gas-phase dissociative electron attachment e⁻ + LaCl2(SMe) → LaCl(SMe) + Cl⁻ by B2GP-PLYP-D3(BJ)//ωB97X-D3(BJ) (remark: not checked against measurements) => reaction threshold energy from thermochemistry at 0 K 1.76 eV
gas-phase dissociative ionization e⁻ + Ta(NtBu)F2 → Ta(NtBu)F⁺ + F + 2 e⁻ by r²SCAN-D4//ωB97X-D3(BJ) (remark: not checked against measurements) => reaction threshold energy from thermochemistry at 0 K 13.70 eV